Task: estimate the vdW-DF3-opt2 result for MgZn2-type Fe₂Sc.
Answer: spin moment per Sc atom 0.31 μB and spin moment per Fe atom 1.54 μB

Task: estimate the BEEF-vdW result for CoSc₂ (I4/mcm, no. 140).
Answer: spin moment per Sc atom 0.00 μB and spin moment per Co atom 0.00 μB

Task: estimate the r2SCAN+D4 result for α-Sc.
Answer: spin moment per Sc atom 0.45 μB

Task: estimate the DFT-PBE result for C15 Co₂Sc.
Answer: spin moment per Sc atom 0.24 μB and spin moment per Co atom 1.12 μB